First-principles data

the second intermediate in the aqueous cleavage of the Zr-O bond of ZrF3-OSi(OH)3 (a cluster model of a silicate of Zr) by HF (3 further explicit waters, etchant at 1 mol/L, a path on which the metal first binds the new group; at this point: with the bond whole and a new group other than water on the metal) was studied in ωB97M-V/SMD//B3LYP-D4, where its Wiberg bond index (WBI) for the Zr-O bond to the departing group equals 0.32, its intrinsic atomic orbital (IAO) charge on the Zr center equals 1.92 e and its partial charge on the leaving oxygen from intrinsic atomic orbital analysis equals -0.86 e.

the first intermediate in the aqueous cleavage of the Zr-O bond of Zr(OH)3-OZr(OH)3 (a cluster model of ZrO2) by acetic acid (3 further explicit waters, etchant at 1 mol/L, a path on which the metal first binds the new group; at this point: with the bond whole and a new group other than water on the metal) was studied in ωB97M-V/SMD//B3LYP-D4, where its Wiberg bond index (WBI) for the Zr-O bond to the departing group equals 0.45, its intrinsic atomic orbital (IAO) charge on the Zr center equals 1.74 e and its partial charge on the leaving oxygen from intrinsic atomic orbital analysis equals -0.82 e.